First-principles data

With r²SCAN, we obtain for tetragonal Ti4Rh4Pt5 [I4/m, No. 87] an interband contribution to ε2 at 3 eV of 27 and an interband contribution to ε2 at 5 eV of 8.9.